First-principles data

Zr3IrGa5 in P-62m, hexagonal, (10-10)-oriented surface, slab thickness = 11.5 Å | r2SCAN meta-GGA | work function 3.67 eV
Au4GaSnSb2 in I4/mmm, tetragonal, (100)-oriented surface, slab thickness = 14.0 Å | HSE06 hybrid DFT | work function 4.53 eV
MgSc2B6 in P6/mmm, hexagonal, (10-10)-oriented surface, slab thickness = 14.0 Å | vdW-DF-cx | work function 3.85 eV
MoCoP in Pnma, (100) surface, 8.6 Å film | DFT-LDA | work function 5.24 eV
rutile VO2 in P42/mnm, tetragonal, (110)-oriented surface, slab thickness = 12.8 Å | GGA-PBEsol | work function 5.40 eV [expt.: VO2 (P21/c): work function = 4.81 eV]
Ni2AuCu8, (001)-oriented film, thickness t ≈ 11 Å (ordered-cell indices), Ag substitution at the outermost Cu sites | HSE06 hybrid DFT | work function 4.11 eV
Ca2Zn3 in Immm, orthorhombic, (100)-oriented surface, slab thickness = 8.8 Å | HSEsol | work function 3.11 eV
WPt5Cu4 in P4/mmm, tetragonal, (101)-oriented surface, slab thickness = 10.9 Å | GGA-PBEsol | work function 5.10 eV
Sr4RhAg, (010)-oriented film, ≈14-Å-thick layer, indices in the ordered crystal's lattice basis | vdW-DF-C09 | work function 1.36 eV
Rh2Ni in P-3m1, trigonal, (10-10)-oriented surface, slab thickness = 6.8 Å | GGA-PBEsol | work function 4.95 eV
Ir4Rh in R-3m, rhombohedral, (10-11)-oriented surface, slab thickness = 9.3 Å | r2SCAN meta-GGA | work function 5.24 eV
Ti2Pt3 in Cmcm, (001) surface, 9.2 Å film | HSE06 hybrid DFT | work function 4.57 eV
Sc4GaC2Bi in P-6m2, (11-20) surface, 5.0 Å film | r2SCAN meta-GGA | work function 3.51 eV
Y2IrNiAl in Imm2, orthorhombic, (100)-oriented surface, slab thickness = 6.2 Å | HSE06 hybrid DFT | work function 3.29 eV
AuIn, (001)-oriented film, thickness ≈ 13 Å, Pd substituted for the outermost In | HSE06 hybrid DFT | work function 4.55 eV
LiH2N, V_Li^0 in a sheet, 48-atom host supercell | DFT-LDA | work function 4.84 eV
Rb4PtAs2 in R-3m, rhombohedral, (11-20)-oriented surface, slab thickness = 8.7 Å | HSE06 hybrid DFT | work function 2.36 eV
TiSiGe in P2/c, monoclinic, (001)-oriented surface, slab thickness = 6.3 Å | r2SCAN meta-GGA | work function 4.72 eV
Ca2PdAu, (010)-oriented film, thickness t ≈ 9 Å (ordered-cell indices), Pt substitution at the outermost Au sites | GGA-PBEsol | work function 3.16 eV
CaCuIn in P-62m, (10-10) surface, 6.4 Å film | r²SCAN+SOC | work function 2.77 eV
Nb2Mo2CN3 in P2/m, monoclinic, (110)-oriented surface, slab thickness = 12.7 Å | GGA-PBEsol | work function 3.74 eV
SrInP, (100)-oriented film, ≈7-Å-thick layer, indices in the ordered crystal's lattice basis | WC | work function 3.51 eV
CoNi3Al3 in Imm2, orthorhombic, (100)-oriented surface, slab thickness = 6.6 Å | r²SCAN+rVV10 | work function 4.41 eV
BaAg2Zn2 in I4/mmm, tetragonal, (100)-oriented surface, slab thickness = 4.7 Å | GGA-PBEsol | work function 3.29 eV
rock-salt YSe in Fm-3m, cubic, (001)-oriented surface, slab thickness = 14.2 Å | r2SCAN meta-GGA | work function 2.77 eV
Ti2Pt3Zn2 in R-3m, rhombohedral, (10-11)-oriented surface, slab thickness = 11.2 Å | r²SCAN+SOC | work function 3.31 eV
CaLa2Ru in C2/m, monoclinic, (100)-oriented surface, slab thickness = 6.3 Å | r2SCAN meta-GGA | work function 2.70 eV
Zr5NO2, (110)-oriented film, ≈10-Å-thick layer, indices in the ordered crystal's lattice basis | vdW-DF3-opt1 | work function 3.34 eV
NbRu3 in P63/mmc, hexagonal, (0001)-oriented surface, slab thickness = 6.5 Å | rVV10 | work function 4.87 eV
Mg2B in C2/m, monoclinic, (010)-oriented surface, slab thickness = 9.4 Å | r²SCAN+rVV10 | work function 3.86 eV
TaCoNiSi3 in R3m, rhombohedral, (11-20)-oriented surface, slab thickness = 7.7 Å | HSE12s | work function 4.54 eV
Sc2Ni2Si in Immm, orthorhombic, (100)-oriented surface, slab thickness = 7.8 Å | r2SCAN meta-GGA | work function 3.96 eV